Simulation summary

- shorted parallel-plate capacitor made of (0001)-oriented WZ AlN and (111)-oriented, titanium-terminated TiN electrodes, 8 cation planes thick, rock-salt TiN strained to fit the film, abrupt single-domain model, with 2/3 N added for each outermost cation at its top interface, polarized away from the top interface: PBEsol with a finer k-mesh on r²SCAN+rVV10 geometries (remark: not checked against measurements; an electrode reconstructed; includes any change in the interface's reconstruction) energy relative to the stoichiometric interface (N2 reference at 0 K, uncorrected) 0.15 eV per N added
- a shorted capacitor of wurtzite AlN (0001) between Ru(0001) electrodes, 8 cation planes thick, hcp Ru strained to fit the film, abrupt single-domain model, with 2/3 N added for each outermost cation at its top interface, polarized toward the top interface: PBEsol on r²SCAN+rVV10 geometries (remark: not checked against measurements; includes any change in the interface's reconstruction) energy relative to the stoichiometric interface (N2 reference at 0 K, uncorrected) -0.91 eV per N added